Computed values

HSE06 on r2SCAN geometries gives an O atom (bonded to 1 In, 1 Ga and 2 Zn; 3.27 Å from the defect) at interstitial H (charge +1; as a hydroxyl; nearest metals Zn at 2.4 Å, Zn at 2.4 Å, Zn at 2.5 Å, In at 2.7 Å and Zn at 2.8 Å) in non-crystalline In–Ga–Zn oxide with [In]:[Ga]:[Zn] = 1:1:2 (remark: such values missed their lab check; a learned potential made the glass; includes a lasting rearrangement of the glass) a NQCC C_Q for ¹⁷O of 3.54 MHz.
transition-state theory on HSE06-D3(BJ)//r2SCAN+rVV10 gives the reaction Sn (adatom) + Si (top layer) → Sn (top layer) + Si (adatom) (an adatom's exchange into the top layer) on clean Si₀.₅Ge₀.₅(001)-(2×1) strained to Si (−2.0%) (surface supercell of 2.36 nm²) (remark: not checked against measurements; a structure isn't fully relaxed; one random arrangement of the alloy) a log10 of the rate constant in s⁻¹ at 400 °C of -1.0, a log10 of the rate constant in s⁻¹ at 600 °C of 2.2, a log10 of the rate constant in s⁻¹ at 800 °C of 4.1 and a log10 of the rate constant in s⁻¹ at 1000 °C of 5.5.
hybrid DFT (HSE06) predicts that the La_Zr-Y_Zr complex in zircon-type ZrSiO₄ (Q = 0, S = 1, ~C1) (remark: the defect's images may have set the spin's place) has a total spin population on the La atoms of 0.02 electrons, a total spin population on the O atoms of 2.05 electrons, a total spin population on the Si atoms of -0.03 electrons, a total spin population on the Y atoms of 0.00 electrons and a total spin population on the Zr atoms of -0.03 electrons.
hybrid DFT (HSE06) predicts that Ni_Ga in ordered Ga₀.₇₅Al₀.₂₅P [P4̄3m] (atomically ordered alloy) has a shortest Ni–P bond length, q = 0 of 2.28 Å, a displacement of Ni from the lattice site in charge state 0 of 0.01 Å, a shortest Ni–P bond length, q = -1 of 2.31 Å, a displacement of Ni from the lattice site in charge state -1 of 0.13 Å, a shortest Ni–P bond length, q = -2 of 2.28 Å and a displacement of Ni from the lattice site in charge state -2 of 0.07 Å.
rev-vdW-DF2 predicts that solid Fe(C8H7F3NOS)2(OtBu) (C8H7F3NOS has SMILES Cc1nc(C=C([O-])C(F)(F)F)sc1C) (molecular solid, space group: P1̄, formula units per primitive cell: 2) (remark: this method missed its lab check on differences between like compounds; this functional's sublimation energies depend on the pseudopotentials) has a latent heat of sublimation at 298 K of 176.7 kJ mol⁻¹.
hybrid DFT (HSE06) gives Sc on Mg's site next to Sc on Mg's site in MgO [Fm-3m] (charge +1, spin 1/2, about D2h symmetry, nucleus: O with 4 Mg at 2.06 to 2.16 Å and 2 Sc at 2.15 to 2.16 Å, 2.15 Å from the atom with the most spin, mean of 2 alike) a ¹⁷O A-tensor eigenvalue of smallest magnitude of -4.64 MHz, a ¹⁷O principal hyperfine coupling constant (middle by magnitude) of 7.04 MHz, a ¹⁷O A-tensor eigenvalue of largest magnitude of 9.36 MHz and a core correction A1c to the ¹⁷O Fermi-contact hyperfine coupling of 0.50 MHz.
DD-PBE0 on HSE06 geometries gives Rhᵢ in hexagonal gallium(III) nitride (charge +1, spin 1, about C3v symmetry, nucleus: Ga with 4 N at 1.92 to 1.94 Å, 4.12 Å from the atom with the most spin, mean of 3 alike) a ⁶⁹Ga quadrupole coupling constant of 5.30 MHz and a Voronoi spin population of the atom of 0.021 electrons.
r2SCAN+rVV10 gives the etch step (*C)2CH2 + H(g) → (*C)CH3 + *C• (H• breaking the C-C back bond; once the site has reacted with 1 H2) on diamond(111) surface, 1 ML H (one per top C atom) (cell area 0.88 nm²) a zero-point correction to the activation barrier from the adsorbed state of -0.01 eV, a difference in zero-point vibrational energy between the transition state and the separated reactants of 0.05 eV and a zero-point energy correction to the pre-reaction adsorption energy of 0.05 eV.
RPBE predicts that Ta→Al substitution (Ta in place of Al) at the Σ3 (112)[11̄0] symmetric tilt GB in CsCl-structure IrAl (one segregated atom for every 0.88 nm² of boundary) (remark: not checked against measurements) has a change in ideal work of separation per segregant atom, Rice-Wang thermodynamic model, segregant remaining at its as-fractured site (negative if embrittling) of 0.29 eV.
PBE0-D3(BJ)//ωB97X-D3(BJ) gives the reactant complex of the gas-phase oxidative addition Ru(Me-amd)2(CO) + Si2H6 → Ru(Me-amd)2(SiH3)2(CO) (singlet; Me-amd: N,N'-dimethylacetamidinate) (remark: not checked against measurements) a relative enthalpy at 298 K (vs. separated reactants) of -107.7 kJ mol⁻¹.
G0W0@ωB97X-D3(BJ)//ωB97X-D3(BJ) predicts that gaseous Nb(NtBu)(NEt2) (name: (tert-butylimido)(diethylamido)niobium) (remark: not checked against measurements; a ground state's spin is unsure) has a vertical ionization energy from occupied level 19 (counted from the HOMO, degenerate levels as one) of 17.1 eV, a vertical ionization energy from occupied level 20 (counted from the HOMO, degenerate levels as one) of 18.8 eV, a vertical ionization energy from occupied level 21 (counted from the HOMO, degenerate levels as one) of 20.5 eV, a vertical ionization energy from occupied level 22 (counted from the HOMO, degenerate levels as one) of 22.0 eV, a vertical ionization energy from occupied level 23 (counted from the HOMO, degenerate levels as one) of 22.0 eV and a vertical ionization energy from occupied level 24 (counted from the HOMO, degenerate levels as one) of 22.6 eV.
HSE06 on r2SCAN+rVV10 geometries predicts that a free-standing HfO₂ slab (parent phase: polar orthorhombic Pca21, orientation: (101), cation layers: 6) (Ps along c, 1 × (OH⁻ on the + face, H⁺ on the − face) adsorbed per cell of area 36 Å²) (remark: not checked against measurements; the bare film is only metastable; sensitive to the arrangement of H) has a change in ionization potential relative to the bare film (from the bulk VBM, averaged over both surfaces) of -0.44 eV.